Computed values

1. Ge•(Si₂Ge) dangling bond near the relaxed Si0.5Ge0.5(001)/SiO2 boundary, 0.9 Å into the Si0.5Ge0.5 from interface 1, total charge 0, reaction: Ge• + H2S → Ge-SH + H: LC-ωPBE + transition-state theory with a kT/h prefactor (remark: one path at one site in one model; the released atom ends up bonded, not free; r2SCAN's zero-point terms may not suit the hybrids; not checked against measurements) common logarithm of the forward rate coefficient in s⁻¹, with zero-point correction, at 125 °C -0.8, common logarithm of the forward rate coefficient in s⁻¹, with zero-point correction, at 400 °C 5.0, log10 k_−1 (k_−1 in s⁻¹, reverse step, ZPE-corrected) at 125 °C 4.4, log10 k_−1 (k_−1 in s⁻¹, reverse step, ZPE-corrected) at 400 °C 8.1
2. Ge DB (Ge_2Si back-bonded) near SiO2/relaxed Si0.25Ge0.75(001), 0.5 Å into the Si0.25Ge0.75 from interface 2, total charge -1, reaction: Ge-H + H in a bond of the channel → bare Ge + H2: r2SCAN + transition-state theory with a kT/h prefactor (remark: one path at one site in one model; the bonds that change differ from those named; the same calculation in HSE06 missed its lab check) common logarithm of the forward rate coefficient in s⁻¹, with zero-point correction, at 125 °C 0.5, common logarithm of the forward rate coefficient in s⁻¹, with zero-point correction, at 400 °C 5.8
3. an N vacancy near the interface of pseudomorphic Al0.25Ga0.75N on GaN(0001), 6.0 Å into the Al0.25Ga0.75N from interface 1, the Ga face, (0001), of GaN against Al0.25Ga0.75N, total charge +2, reaction: H in the N vacancy → the vacancy + H on a nearby anion: HISS + transition-state theory with a kT/h prefactor (remark: one path at one site in one model; not checked against measurements) common logarithm of the forward rate coefficient in s⁻¹, with zero-point correction, at 125 °C -19.0, common logarithm of the forward rate coefficient in s⁻¹, with zero-point correction, at 400 °C -5.8, log10 k_−1 (k_−1 in s⁻¹, reverse step, ZPE-corrected) at 125 °C 2.6, log10 k_−1 (k_−1 in s⁻¹, reverse step, ZPE-corrected) at 400 °C 7.0
4. a Ge dangling bond (backed by two Si and one Ge) near the interface of SiO2 on relaxed Si0.75Ge0.25(001), 0.9 Å into the Si0.75Ge0.25 from interface 1, total charge 0, reaction: Ge• + HF → Ge-F + H: r2SCAN + transition-state theory with a kT/h prefactor (remark: one path at one site in one model; the released atom ends up bonded, not free; not checked against measurements) common logarithm of the forward rate coefficient in s⁻¹, with zero-point correction, at 125 °C -0.3, common logarithm of the forward rate coefficient in s⁻¹, with zero-point correction, at 400 °C 5.3
5. silicon dangling bond with two Si neighbors and one O neighbor, near the interface between Si(001) and HfO2, 0.4 Å into the Si from interface 1, the upper (001) face of Si against HfO2, total charge 0, reaction: Si-H + NH3 → Si-NH2 + H2: r2SCAN+rVV10 + transition-state theory with a kT/h prefactor (remark: one path at one site in one model; not checked against measurements) common logarithm of the forward rate coefficient in s⁻¹, with zero-point correction, at 125 °C -4.7, common logarithm of the forward rate coefficient in s⁻¹, with zero-point correction, at 400 °C 2.7
6. O(Hf)2 dangling-bond defect near the a-HfO2/ML-MoS2 interface, 1.2 Å into the amorphous HfO2 from interface 1, total charge 0, reaction: O-H → bare O + H on a nearby anion: RPBE + transition-state theory with a kT/h prefactor (remark: one path at one site in one model; not checked against measurements) common logarithm of the forward rate coefficient in s⁻¹, with zero-point correction, at 125 °C 3.2, common logarithm of the forward rate coefficient in s⁻¹, with zero-point correction, at 400 °C 7.4
7. AsGaIn≡As• centre near the interface of Al2O3 on As-terminated In0.5Ga0.5As(001), 1.4 Å into the In0.5Ga0.5As from interface 2, the lower As-terminated (001) face of In0.5Ga0.5As against Al2O3, total charge 0, reaction: As-H → H in one of that atom's back bonds: RPBE + transition-state theory with a kT/h prefactor (remark: one path at one site in one model; the bonds that change differ from those named; the reactants have a lower arrangement; not checked against measurements) common logarithm of the forward rate coefficient in s⁻¹, with zero-point correction, at 125 °C 8.3, common logarithm of the forward rate coefficient in s⁻¹, with zero-point correction, at 400 °C 10.4
8. an O vacancy near the interface of amorphous HfO2 on amorphous SiO2, 0.6 Å into the amorphous HfO2 from interface 2, total charge +2, reaction: H in the O vacancy + H on a nearby anion → the vacancy + H2: HISS + transition-state theory with a kT/h prefactor (remark: one path at one site in one model; may include a change elsewhere in the stack; the reactants have a lower arrangement; not checked against measurements) common logarithm of the forward rate coefficient in s⁻¹, with zero-point correction, at 125 °C -3.9, common logarithm of the forward rate coefficient in s⁻¹, with zero-point correction, at 400 °C 3.2
9. undercoordinated Si atom with three O neighbours near the interface in model 3 of SiO2 on Si(001), 3.6 Å into the amorphous SiO2 from interface 2, total charge 0, reaction: Si-H + NH3 → Si-NH2 + H2: r2SCAN + transition-state theory with a kT/h prefactor (remark: one path at one site in one model; the reactants have a lower arrangement; not checked against measurements) common logarithm of the forward rate coefficient in s⁻¹, with zero-point correction, at 125 °C -2.4, common logarithm of the forward rate coefficient in s⁻¹, with zero-point correction, at 400 °C 4.1
10. C dangling bond back-bonded to three Si atoms near the interface of SiO2 on the polar faces of 4H-SiC (model 3), 0.7 Å into the 4H-SiC from interface 2, the C face, (000-1), of 4H-SiC against SiO2, total charge 0, reaction: C-H → bare C + H in a nearby bond: HISS + transition-state theory with a kT/h prefactor (remark: one path at one site in one model; the bonds that change differ from those named; the same calculation in HSE06 missed its lab check) common logarithm of the forward rate coefficient in s⁻¹, with zero-point correction, at 125 °C -35.8, common logarithm of the forward rate coefficient in s⁻¹, with zero-point correction, at 400 °C -15.7, log10 k_−1 (k_−1 in s⁻¹, reverse step, ZPE-corrected) at 125 °C 8.8, log10 k_−1 (k_−1 in s⁻¹, reverse step, ZPE-corrected) at 400 °C 10.7
11. regular Hf-O bond near the Hf0.5Zr0.5O2(100) (orthorhombic)/Al2O3 (amorphous) interface, 0.0 Å into the amorphous Al2O3 from interface 1, total charge 0, reaction: among the atoms of Hf-O + H2, a step that breaks Hf-O and H-H and forms Zr-H, Al-H and O-H: HISS + transition-state theory with a kT/h prefactor (remark: one path at one site in one model; a more direct path may be much lower; more than one step, with one saddle converged; not checked against measurements) common logarithm of the forward rate coefficient in s⁻¹, with zero-point correction, at 125 °C -12.9, common logarithm of the forward rate coefficient in s⁻¹, with zero-point correction, at 400 °C -2.1, log10 k_−1 (k_−1 in s⁻¹, reverse step, ZPE-corrected) at 125 °C -4.1, log10 k_−1 (k_−1 in s⁻¹, reverse step, ZPE-corrected) at 400 °C 3.1